Computed values

[PBEsol] ZrB2 (P6/mmm), AlB2 structure, sheared on the (10-10) plane in the [0001] direction, all other stresses zero: true (Cauchy) shear stress when sheared by 21% = 46.0 GPa, true (Cauchy) shear stress when sheared by 24.5% = 50.0 GPa, true (Cauchy) shear stress when sheared by 28% = 52.8 GPa, true (Cauchy) shear stress when sheared by 29.8% = 53.0 GPa
[HSE06 ΔSCF on r2SCAN geometries] non-crystalline Ga2O3, O atom (neighbours Ga at 1.86 Å (which has 4 O), Ga at 1.88 Å (5 O), Ga at 2.00 Å (6 O); H at 2.19 Å; 2.19 Å from the defect) at an O vacancy holding two H (charge 0; as two H on metals; the missing O was bonded to 4 Ga; nearest metals Ga at 1.8 Å, Ga at 2.1 Å, Ga at 2.2 Å, Ga at 2.3 Å and Ga at 3.2 Å) (remark: not checked against measurements; a learned potential made the glass): O 1s XPS binding energy shift vs. the mean over O atoms in the defect-free film = -0.08 eV
[PBEsol ΔSCF on r2SCAN geometries] α-quartz SiO2, defect pair of Ge replacing Si and an interstitial H atom (Ge_Si–H_i), charge -1, atom: Ge with 3 O at 1.86 to 1.89 Å, part of the defect (remark: such values missed their lab check): Ge 2p XPS chemical shift vs. Ge on the Si site (q = 0) = -3.23 eV
[r2SCAN+rVV10] a shorted capacitor of wurtzite Al0.67Sc0.33N (0001) between Mo(110) electrodes, 10 cation planes thick, ordered alloy with zigzag chains of the rarer cation, bcc Mo strained to fit the film, abrupt single-domain model, at the interface that the polarization points away from (remark: not checked against measurements): surface density of contacts between the film's Sc and the electrode's Mo = 15.7 per nm², closest Sc(film)···Mo(electrode) contact = 2.74 Å, mean contact distance d(Sc_film–Mo_electrode) = 3.28 Å
[rev-vdW-DF2//r2SCAN+rVV10] a-InGaZnO4 (6.9 OH/nm²), reaction [C4H9S]* + Ru(tmm)(CO)3 → [C4H9S]Ru(tmm)(CO)2* + CO (Ru(tmm)(CO)3 = tricarbonyl(trimethylenemethane)ruthenium) at a full inhibitor layer of butanethiol (bound by BuSH + OH* → C4H9S* + H2O; 5.2 per nm²), simulation cell cross-section 1.16 nm² (remark: not checked against measurements; a higher saddle may lie on the way; from a constrained structure, not a true saddle; one patch of a glass that a learned potential made; the slab has a lower form): apparent activation energy relative to the separated reactants = 2.53 eV, activation energy E_a referenced to the adsorbed state = 3.01 eV
[r²SCAN] amorphous In-Zn mixed oxide with a molar In-to-Zn ratio of 1:3, O atom (bonded to 2 In and 2 Zn; to 3 In and 2 Zn without the defect; 3.99 Å from the defect) at an O vacancy (charge +2; the missing O was bonded to 1 In and 3 Zn; nearest metals Zn at 2.1 Å, In at 2.2 Å, Zn at 2.3 Å, Zn at 2.4 Å and In at 3.4 Å) (remark: such values missed their lab check; a learned potential made the glass; includes a lasting rearrangement of the glass): ¹⁷O quadrupole coupling C_Q (eQV_zz/h) = -2.24 MHz, quadrupolar asymmetry parameter η_Q = 0.67
[LAK + Landauer transport] Rh(111) (A1)/RuAl(110) (CsCl prototype) heterojunction, bottom-up layer order, 10:5 surface-cell ratio, up to 2.5% applied strain, close-packed rows parallel (remark: the same calculation in r2SCAN missed its lab check on sharp joins of pure metals; an idealized interface): resistance–area product (RA) = 1.05 fΩ m², average probability that an electron coming from the lower Rh is reflected = 72.8 %, mean electron reflection probability, upper RuAl side = 54.9 %, Landauer conductance divided by cross-sectional area = 0.6070 ×10¹⁵ S/m²
[harmonic transition-state theory on rev-vdW-DF2] decomposition of surface-bound CH3CH2CHCH2 to surface-bound CH3CHCHCH2 and hydrogen adatom on Ru(10-15) (remark: this method missed its lab check on barriers): log10 of the rate constant of the forward reaction in s⁻¹ at 200 °C = 12.5, log10 of the rate constant of the forward reaction in s⁻¹ at 300 °C = 12.7, log10 of the rate constant of the forward reaction in s⁻¹ at 400 °C = 12.8, common logarithm of the rate constant of the back reaction in s⁻¹ per site, at 300 °C and unit coverages = 6.4, log10 γ at 300 °C, γ = reaction probability per gas-surface collision = 0.0
[r2SCAN on r2SCAN+rVV10 geometries] Si(100)-(2×1) with the dangling bond of every dimer atom saturated by one Cl, F atom (in F4Hf; bonded to Hf; one of 3 alike) of reacted HfF4 (turned into ClF4Hf (with Cl from the slab, on Si)), adsorbed at an areal density of 0.85/nm² (remark: other products may be lower): Bader charge on F in the ground state = -0.67 e, Bader charge on F in the core-hole state, including the charge of the hole = 0.06 e, adsorbate's uptake of Bader electrons in response to core ionisation (overstates the charge transfer) = 0.21, spread of the F 1s initial-state shifts across like atoms (highest minus lowest) = 0.28 eV
[rev-vdW-DF2] the reaction CH3NH* → CH3N* + H* on Si-terminated NiSi2(111): N-H bond length in the transition state (breaking bond) = 1.59 Å, modulus of the imaginary harmonic frequency of the transition structure on a rigid slab = 1150 1/cm, q_ads(TS), net Bader charge = -1.23 e, E_ZPE(TS) − E_ZPE(IS) = -0.17 eV
[transition-state theory on rev-vdW-DF2//r2SCAN+rVV10] a-HfO2 (6.7 OH/nm²), reaction [C4H10O3Si]H* + HfCp(NMe2)3 → [C4H10O3Si]Hf(C5H5)(NMe2)2* + HNMe2 (HfCp(NMe2)3 = (cyclopentadienyl)tris(dimethylamido)hafnium) at a full inhibitor layer of butyltrihydroxysilane (bound by Si(nBu)(OH)3 + OH* → SiC4H11O3* + H2O; 4.2 per nm²), less one molecule per cell,, at a gas pressure of 10 Pa, in a 1.19 nm² simulation cell (remark: not checked against measurements; an unconfirmed saddle; one patch of a glass that a learned potential made; the reference layer relaxed to a lower form; the separated products may be too high; with estimated vibrations): log10 of the net rate per site in s⁻¹ at 150 °C, ignoring competing reactions = 2.4, log10 of the net rate per site in s⁻¹ at 250 °C, ignoring competing reactions = 1.1, log10 of the net rate per site in s⁻¹ at 350 °C, ignoring competing reactions = 0.3
[B2GP-PLYP-D3(BJ)//ωB97X-D3(BJ)] the gas-phase dissociative ionization e⁻ + CrO2Br → CrO2 + Br⁺ + 2 e⁻ (remark: not checked against measurements; spin-contaminated): 0 K thermochemical threshold energy = 15.18 eV
[LDA + Kubo-Greenwood on PBEsol geometries] RuSi (Pm-3m), randomly placed Ru vacancies, 11.8 per 100 lattice sites, or 24% of the Ru sites, atoms at rest, averaged over directions (remark: not checked against measurements; over 15% unsure, as the sampled cells differ): residual resistivity ρ_0 = 104 micro-ohm cm, residual electrical resistivity normalized by defect concentration = 8.8 μΩ cm per % of sites
[r2SCAN-D4//ωB97X-D3(BJ)] gas-phase dissociative ionization e⁻ + Cu(dmap)2 → Cu(dmap) + dmap⁺ (rearranged) + 2 e⁻, dmap: 1-dimethylamino-2-propoxo (remark: not checked against measurements): 0 K thermochemical threshold energy = 8.95 eV
[r2SCAN ΔSCF on r2SCAN+rVV10 geometries] clean RuAl(110), C atom (in C5CrO5; bonded to O and Cr; one of 2 alike) of reacted Cr(CO)6 (split into C5CrO5 (on Al and Ru) and CO (on Al and Ru)), adsorbed at an areal density of 1.00/nm² (remark: not checked against measurements; other products may be lower): carbon 1s binding energy plus the work function of the adsorbate-free surface, relative to the 1s binding energy of carbon bonded to oxygen and chromium in Cr(CO)6 vapor = -3.22 eV, initial-state part of the C 1s shift (relative to C bonded to O and Cr in gaseous Cr(CO)6, after adding the adsorbate-free surface's work function) = -0.73 eV, final-state (screening) part of the C 1s shift (relative to C bonded to O and Cr in gaseous Cr(CO)6, after adding the adsorbate-free surface's work function) = -2.49 eV
[HSE06 (partly with r2SCAN force constants) + T-matrix and Boltzmann transport] MgO (Fm-3m), P on O's site, charge -1, no free-carrier scattering, 1e20 defects/cm³ (remark: the same calculation in r2SCAN missed its lab check on dopants that give free carriers; the defect's scattering is probably a little low): LTC at 300 K with the defect modelled solely by changes in interatomic force constants = 38.9 W/mK
[BEEF-vdW on rev-vdW-DF2 geometries] pristine (001) facet of monoclinic-phase WO3, ordered monolayer of the sulfonic acid C18H38O3S (R-SO3H → RSO3* + H*, R = octadecyl, H* on a surface anion), 1.84 molecules/nm², 1 per cell (remark: not checked against measurements; protons moved, so the layer isn't quite the equation's product): reaction energy per molecule relative to the uncoated surface and gas-phase molecules (negative = favorable) = -1.89 eV
[harmonic transition-state theory on optB88-vdW//rev-vdW-DF2] scission of SiHF3* into SiF3* and H* on the (011) face of IrSi terminated by Si (axes b < a < c) (remark: the same calculation in rev-vdW-DF2 missed its lab check on barriers): log10 of the rate constant of the forward reaction in s⁻¹ at 200 °C = 10.5, log10 of the rate constant of the forward reaction in s⁻¹ at 300 °C = 10.7, log10 of the rate constant of the forward reaction in s⁻¹ at 400 °C = 10.8, common logarithm of the rate constant of the back reaction in s⁻¹ per site, at 300 °C and unit coverages = 1.6, log10 γ at 300 °C, γ = reaction probability per gas-surface collision = -2.0
[r²SCAN] peroxo species hosting self-trapped holes (charge state +2) in amorphous In-Ga-Zn-O (cation composition 4:1:1), on atoms within a few Å of an O site at the top of the valence band, originally bonded to Ga at 1.83 Å, Zn at 1.94 Å, Zn at 2.10 Å, In at 2.17 Å (remark: a learned potential made the glass; not checked against measurements, and a related check on crystals missed; one site in one model): E_c − ε(2+/0) = 1.16 eV, ε(2+/0) − E_v = 0.00 eV
[HSE06] an O vacancy holding two H in amorphous Ga-Zn oxide (Ga:Zn = 2:1), mean over 3 sites with 2 Ga + 1 Zn around the site (remark: a learned potential made the glass; not checked against measurements; the RPA puts such levels lower in energy): E_c − ε(2+/0) = -0.10 eV
[r²SCAN] wurtzite GaN with Be on 25% of the cation sites and Sn on 25% of the cation sites, stress-free, one quasi-random Ga24Be12Sn12N48 cell, single domain (remark: the same calculation in r2SCAN+rVV10 missed its lab check): piezoelectric strain constant d33 = 4.3 pm/V, piezoelectric strain constant d31 = -2.0 pm/V, piezoelectric strain constant d15 = -2.3 pm/V, d33,f of a substrate-clamped film along the c axis = 3.13 pm/V
[ωB97M-V//ωB97X-D3(BJ)] gas-phase dissociative electron attachment e⁻ + MoO2Cl(NEtMe) → MoO2(NEtMe)⁻ + Cl (remark: not checked against measurements; far from the other functionals): 0 K thermochemical threshold energy = 2.61 eV
[transition-state theory with Eckart tunneling on r2SCAN-D4//ωB97X-D3(BJ)] gas-phase reaction MoO2F2 + N2H4 → MoO2(NH2NH)F + HF (remark: the same calculation in ωB97M-V missed its lab check on rates): log₁₀ of the rate coefficient in cm³ molecule⁻¹ s⁻¹ at 100 °C in the high-pressure limit = -14.8, log₁₀ of the rate coefficient in cm³ molecule⁻¹ s⁻¹ at 200 °C in the high-pressure limit = -14.7, log₁₀ of the rate coefficient in cm³ molecule⁻¹ s⁻¹ at 300 °C in the high-pressure limit = -14.7, log₁₀ of the rate coefficient in cm³ molecule⁻¹ s⁻¹ at 400 °C in the high-pressure limit = -14.6
[r2SCAN+rVV10] wurtzite AlN with Li on 8.33% of the cation sites and Hf on 16.7% of the cation sites, stress-free, one quasi-random Al36Hf8Li4N48 cell: mean in-plane Born effective charge of Al (plane normal to c) = 2.61 e, mean BEC of Al along c = 2.75 e, mean in-plane Born effective charge of Hf (plane normal to c) = 3.60 e, mean BEC of Hf along c = 4.05 e, mean in-plane Born effective charge of Li (plane normal to c) = 0.91 e, mean BEC of Li along c = 1.04 e